Calculated properties

Sr2Zn2Al (C2/m) by DFT-r2SCAN => electronic density of states at the Fermi level N(EF) 0.56 per eV per atom
CrNi2Zn (P4/mmm) by DFT-r2SCAN => average volume per atom 11.6 Å³ per atom
La2Rh7P4 (Pmn21) by DFT-r2SCAN => avg. Bader vol. (La) 19.3 Å^3, avg. Bader vol. (Rh) 16.2 Å^3, avg. Bader vol. (P) 14.4 Å^3
Ba3Ca2As4 (C2/m) by r2SCAN+rVV10 => electric field gradient Vzz at Ca -2.34 ×10²¹ V/m², EFG asymmetry (Ca) 0.59, absolute value of the nuclear quadrupole coupling constant of calcium 2.31 MHz, position of the highest-frequency peak in the calcium NQR spectrum 0.476 MHz
BaSrRh2Ge2 (P4mm) by r2SCAN+rVV10 => interband contribution to ε2 at 0.5 eV 30, interband contribution to ε2 at 0.75 eV 21, interband contribution to ε2 at 1 eV 25, interband contribution to ε2 at 1.25 eV 14, interband contribution to ε2 at 1.5 eV 17, interband contribution to ε2 at 2 eV 12
RaHCl (P4/nmm) by r2SCAN+rVV10 => ΔEf -1.83 eV per atom
RbPuSnBr6 (P1) by r2SCAN+rVV10 shifted to the HSE06 gap => refractive index at 589 nm for light polarized almost perpendicular to the bc plane 1.87, refractive index at 589 nm nearly normal to the ab plane 1.96, index of refraction at 7° to the b-axis for a wavelength of 589 nm 1.96
ordered Na0.5Li0.5CaF3 (R3) by DFT-r2SCAN => distance between the nearest lithium and fluorine atoms 2.03 Å, distance between the nearest sodium and fluorine atoms 2.19 Å, distance between the nearest calcium and fluorine atoms 2.22 Å